First-principles data

Compound & Space group & Theory & Conduction-band effective mass [mₑ] \\
\hline
CaGa2SiN4 & I-42m & PBEsol & 0.23 \\